First-principles data

Calculations on the (001) surface of monoclinic Mo<sub>2</sub>Ge<sub>3</sub> in C2/m (thickness t = 8.0 Å) with MACE-MPA-0 (machine-learned potential) yield a surface formation energy of 1.45 J/m².
Calculations on the (110) surface of monoclinic La<sub>8</sub>Ag<sub>2</sub>Al in C2/m (thickness t = 9.8 Å) with r2SCAN yield a surface formation energy of 0.89 J/m².
With PET-MAD-S 1.6 (machine-learned potential), we obtain for the (010) surface of MgCd2Te3 in Cc (20.6 Å film) a surface formation energy of 0.34 J/m².
Calculations on the (10-10) surface of rhombohedral V<sub>3</sub>Mo<sub>3</sub>Sb<sub>2</sub> in R32 (thickness t = 6.1 Å) with HSE06 (remark: doubtful: it includes the strain energy of another functional's geometry) yield a surface formation energy of 2.20 J/m².